Simulation summary

Within r2SCAN+rVV10 with HSE06 band edges, substitutional hafnium on the molybdenum site in 2H-MoSe<sub>2</sub> (remark: such peaks were too low in GaN) is found to have an E<sub>em</sub> (radiative h⁺ capture, initial charge -2) of 0.71 eV.

gaseous NiO(CO)3 was studied in PW6B95-D3(BJ)//ωB97X-D3(BJ) (remark: the singlet is spin-contaminated, so the true gap may be twice this; a species has a lower, rearranged form), where its E(singlet) − E(triplet) equals 35.9 kJ/mol.

Within r2SCAN+rVV10, the reaction HfCp(NMe2)3 → C11H22HfN3* + H* (by C-H scission; HfCp(NMe2)3 = (cyclopentadienyl)tris(dimethylamido)hafnium) at a full inhibitor layer of 1-hexyne (bound by BuCCH → C6H9* + ½ H2; 6.1 per nm²) on Cu(111) (clean surface) (simulation cell cross-section 1.48 nm²) (remark: not checked against measurements; a surface atom is drawn up, over an unknown barrier; from a constrained structure, not a true saddle) is found to have a TS energy relative to separated reactants of 4.34 eV, an activation energy E<sub>a</sub> referenced to the adsorbed state of 4.83 eV and a shift of the transition-state energy by the inhibitor, inhibited less uninhibited surface, each at its best site of 4.99 eV.

a layer of adsorbed C5H5 on a Rh(211) slab (cell cross-section 1.78 nm^2) was studied in r2SCAN+rVV10//rev-vdW-DF2 (remark: not checked against measurements; a forced packing, past saturation; the slab's lower magnetic state isn't used), where its ΔE<sub>f</sub> per adsorbate at 5.1 nm^-2 vs. CH<sub>4</sub>(g) and H<sub>2</sub>(g), mean equals 5.60 eV.

Within HSE06, near-interface V_O in a HfO<sub>2</sub>/SiO<sub>2</sub>/Si(001) heterostructure (site bound to 3 Hf in a-HfO<sub>2</sub>, 2.7 Å away from interface 2, the first between SiO<sub>2</sub> and HfO<sub>2</sub>) (remark: one site in one model; this method missed its lab check) is found to have a ΔQ between the relaxed geometries of charge states +1 and 0 of 4.6 amu^½ Å.

the InHCl<sub>2</sub>···SiH<sub>3</sub>SiH<sub>2</sub>Cl product complex formed by gas-phase ligand exchange between InCl<sub>3</sub> and Si<sub>2</sub>H<sub>6</sub> (multiplicity: singlet) was studied in PW6B95-D3(BJ)//ωB97X-D3(BJ) (remark: not checked against measurements), where its H<sub>rel</sub> (298 K, separated reactants as zero) equals -37.9 kJ/mol.

Within r2SCAN, an O atom (bonded to 2 In and 1 Ga; 3.15 Å from the defect) at interstitial H (charge +1; as a hydroxyl; nearest metals Ga at 2.4 Å, In at 2.5 Å, Zn at 2.6 Å, In at 2.6 Å and Zn at 3.0 Å) in a-InGaZnO (In:Ga:Zn = 2:1:1) (remark: such values missed their lab check; a learned potential made the glass) is found to have an electric quadrupole coupling constant C_Q of the O-17 nucleus of 4.82 MHz and an electric field gradient asymmetry parameter of 0.51.

Within ωB97X-D3(BJ), gaseous SnMe3(NCO)⁻ (doublet, anion of: (isocyanato)trimethyltin) is found to have a zero-point energy of 3.213 eV.